| compound | system | method | remark | segregation energy from the film's middle (negative if favorable) [eV per Al] |
|---|---|---|---|---|
| vacuum-separated HfO2 (111) slab containing 6 cation planes and constructed from the non-centrosymmetric orthorhombic structure (space group Pca2_1) | polar axis c, with 1 × (OH⁻ added on the positive face and H⁺ added on the negative face), doped with 1 Al for Hf and 1 interstitial H per 45 Å² cell, dopants in the outermost cation layer at the polarization's positive face | PBEsol on r2SCAN+rVV10 geometries | the same calculation in r2SCAN+rVV10 missed its lab check | -1.379 |
| free-standing ZrO2 slab (parent phase: antipolar orthorhombic Pbca, orientation: (001), cation layers: 6) | Miller indices referred to the 10.1 × 5.3 × 5.1 Å cell, unpassivated, 1 Al_Zr + 1 H_i per 53 Å² surface cell, dopants in the outermost cation layer | r2SCAN on r2SCAN+rVV10 geometries | the same calculation in r2SCAN+rVV10 missed its lab check; includes a lasting rearrangement of the host with the dopants in the middle; includes a rearrangement of a face with the dopants in the middle | -1.612 |